First-principles data

At the transition-state theory on RPBE with PBEsol's prefactor level, a nickel adatom on palladium (100) (remark: the same calculation in r2SCAN+rVV10 missed its lab check on barriers; the slab's magnetism may be an artefact; the prefactor is assumed, and may be tenfold off) shows a surface exchange rate per path for the adatom at 25 °C of 1500 s⁻¹, a surface exchange rate per path for the adatom at 100 °C of 120000 s⁻¹, a surface exchange rate per path for the adatom at 250 °C of 1.7e+07 s⁻¹ and a surface exchange rate per path for the adatom at 400 °C of 2.6e+08 s⁻¹.
According to transition-state theory on r²SCAN+rVV10, an isolated W adatom on 2 ML of pseudomorphic Pd on Ru(0001) (remark: not checked against measurements; the added element's arrangement is assumed; the prefactor is assumed, and may be tenfold off) has a surface exchange rate per path for the adatom at 25 °C of 250 s⁻¹, a surface exchange rate per path for the adatom at 100 °C of 38000 s⁻¹, a surface exchange rate per path for the adatom at 250 °C of 1.3e+07 s⁻¹ and a surface exchange rate per path for the adatom at 400 °C of 3.5e+08 s⁻¹.
At the transition-state theory on RPBE with r²SCAN+rVV10's prefactor level, an isolated Co adatom on 2 ML of pseudomorphic Zn on Cu(111) (remark: not checked against measurements; the added element's arrangement is assumed; the prefactor is assumed, and may be tenfold off) shows a surface exchange rate per path for the adatom at 25 °C of 2.2 s⁻¹, a surface exchange rate per path for the adatom at 100 °C of 570 s⁻¹, a surface exchange rate per path for the adatom at 250 °C of 320000 s⁻¹ and a surface exchange rate per path for the adatom at 400 °C of 1.1e+07 s⁻¹.
According to transition-state theory on PBEsol, one Al adatom on Al(111) with substitutional Mn at x = 0.25 in the first atomic layer (remark: not checked against measurements; the adatom is metastable, as it's lower once it enters or rearranges the surface; the adatom is partly embedded, or the surface buckles under it; the added element's arrangement is assumed; the prefactor is assumed, and may be tenfold off) has a surface exchange rate per path for the adatom at 25 °C of 2.5e+11 s⁻¹ and a surface exchange rate per path for the adatom at 100 °C of 5.3e+11 s⁻¹.
According to transition-state theory on PBEsol with r²SCAN+rVV10's prefactor, an iron adatom on molybdenum (211) (remark: the same calculation in r2SCAN+rVV10 missed its lab check on barriers; the prefactor is assumed, and may be tenfold off) has a surface exchange rate per path for the adatom at 25 °C of 2.6e-11 s⁻¹, a surface exchange rate per path for the adatom at 100 °C of 1.1e-06 s⁻¹, a surface exchange rate per path for the adatom at 250 °C of 0.21 s⁻¹ and a surface exchange rate per path for the adatom at 400 °C of 180 s⁻¹.
According to transition-state theory on PBEsol with r²SCAN+rVV10's prefactor, a nickel adatom on platinum (100) (remark: the same calculation in r2SCAN+rVV10 missed its lab check on barriers; the prefactor is assumed, and may be tenfold off) has a surface exchange rate per path for the adatom at 25 °C of 1.9 s⁻¹, a surface exchange rate per path for the adatom at 100 °C of 570 s⁻¹, a surface exchange rate per path for the adatom at 250 °C of 380000 s⁻¹ and a surface exchange rate per path for the adatom at 400 °C of 1.4e+07 s⁻¹.
At the transition-state theory on r²SCAN+rVV10 level, a hafnium adatom on tungsten (100) (remark: this method missed its lab check on barriers; the slab's magnetism may be an artefact; the prefactor is assumed, and may be tenfold off) shows a surface exchange rate per path for the adatom at 25 °C of 1.1e-22 s⁻¹, a surface exchange rate per path for the adatom at 100 °C of 8.4e-16 s⁻¹, a surface exchange rate per path for the adatom at 250 °C of 6.1e-08 s⁻¹ and a surface exchange rate per path for the adatom at 400 °C of 0.0014 s⁻¹.
At the transition-state theory on RPBE with r²SCAN+rVV10's prefactor level, a single Pt adatom on Au(100) (remark: the same calculation in r2SCAN+rVV10 missed its lab check on barriers; the prefactor is assumed, and may be tenfold off; only a scale, as the barrier is under 3 kT) shows a surface exchange rate per path for the adatom at 250 °C of 1.2e+11 s⁻¹ and a surface exchange rate per path for the adatom at 400 °C of 2.4e+11 s⁻¹.
At the transition-state theory on r²SCAN+rVV10 with PBEsol's prefactor level, a tantalum adatom on rhodium (110) (remark: this method missed its lab check on barriers; the adatom is metastable, as it's lower once it enters or rearranges the surface; the slab's magnetism may be an artefact; the prefactor is assumed, and may be tenfold off) shows a surface exchange rate per path for the adatom at 25 °C of 3.8e+07 s⁻¹, a surface exchange rate per path for the adatom at 100 °C of 3.2e+08 s⁻¹, a surface exchange rate per path for the adatom at 250 °C of 3.7e+09 s⁻¹ and a surface exchange rate per path for the adatom at 400 °C of 1.4e+10 s⁻¹.